{"compound": "monazite-type CaO4S", "system": "Te on the S site, site fraction 1/4", "method": "HSE12", "calculated widest band gap in the vicinity of the Fermi level [eV]": 5.612, "calculated occupied-unoccupied gap [eV]": 5.612}
{"compound": "MoNi5", "space_group": "P-62m", "system": "(10-10) surface, 15.1 Å film", "method": "r2SCAN+rVV10", "vacuum work function [eV]": 4.87}
{"compound": "F6NaRe", "space_group": "Fm-3m, cubic", "system": "(001) surface plane, slab thickness = 8.4 Å", "method": "r2SCAN+D3(BJ)-ATM", "net magnetization [Bohr magnetons per atom]": 0.25}
{"compound": "Ba2ScBiO6", "space_group": "R-3", "method": "DFT (PBEsol)", "enthalpy of formation [eV per atom]": -2.56}
{"compound": "Pt5In3", "space_group": "Pbam", "method": "DFT (PBEsol)", "enthalpy of formation [eV per atom]": -0.42}
{"compound": "Mg3Y3AgZn2", "space_group": "P31m", "method": "r2SCAN meta-GGA", "lattice parameter a [Å]": 7.541, "unit-cell edge length c [Å]": 4.184}
{"compound": "CoSiV", "space_group": "Pnma, orthorhombic", "system": "(001) surface plane, slab thickness = 10.1 Å", "method": "DFT (PBEsol)", "surface energy σ [J m⁻²]": 3.32}
{"compound": "ordered Mg0.2Zn0.8O", "space_group": "R3m, rhombohedral", "system": "N on the O site (site 4 of 5), doped with 6.67% nitrogen", "method": "r2SCAN meta-GGA", "remark": "doubtful", "net magnetic moment of the simulation cell (spin only) [μ_B]": 1, "largest local magnetic moment (spin contribution) [μ_B]": 0.485}